DFT results

Within HSE06, Ru replacing Zr (Ru_Zr) in monoclinic ZrO2 in P21/c, monoclinic (charge -1, spin 1/2, about C1 symmetry, nucleus: Ru with 6 O at 1.99 to 2.23 Å, part of the defect and with the most spin) (remark: transition-metal guests' couplings missed their lab check; the orbital term is left out, and may be large) is found to have a principal ¹⁰¹Ru hyperfine value (smallest in size) of 15.0 MHz, a principal ¹⁰¹Ru hyperfine value (middle in size) of 73.2 MHz, a principal ¹⁰¹Ru hyperfine value (largest in size) of 132 MHz and a core-polarization part of the isotropic ¹⁰¹Ru hyperfine coupling of 22.3 MHz.